Computed values

| Crystal | Symmetry | Method | Remark | Result |
|---|---|---|---|---|
| O | No. 12 | r²SCAN+D3(BJ) | without LO-TO splitting | ω_max(Γ) 1607 cm⁻¹ |
| Cd3 Se3 Te1 Zn1 | No. 8 | r²SCAN0 | - | computed direct gap E_g,dir 2.258 eV |
| F6 In1 Ta1 | No. 225 | r2SCAN | - | m_h* (harmonic average over directions) 1.206 m_0 |
| Ga1 P1 Ta1 | No. 129 | HSE06 | - | lowest optical phonon frequency at Γ (imaginary shown as negative) 96.64 cm⁻¹ |